First-principles data

MgHg4S5 (I-4m2)
functional: r2SCAN + SOC
remark: The undoped crystal's own electrons and holes change the coefficient by 10 μV/K or more up to 10¹⁹ per cm³ at 600 K and up to 10¹⁹ at 900 K, and the second set's often at heavier doping and lower temperature too. Those values, of which some even have their sign reversed, hang on the gap, and on giving electrons and holes the same relaxation time. r2SCAN usually makes a gap too narrow. HSE06 gives these bands a gap of 0.94 eV
thermopower of the undoped material at room temperature assuming DOS-proportional scattering: -573 μV/K
thermopower of the undoped material at 600 K assuming DOS-proportional scattering: -266 μV/K
thermopower of the undoped material at 900 K assuming DOS-proportional scattering: -171 μV/K

tetragonal WSi2 (I4/mmm)
functional: HSE06 + SOC
thermopower of the undoped material at room temperature assuming DOS-proportional scattering: 1 μV/K
thermopower of the undoped material at 600 K assuming DOS-proportional scattering: 2 μV/K
thermopower of the undoped material at 900 K assuming DOS-proportional scattering: 1 μV/K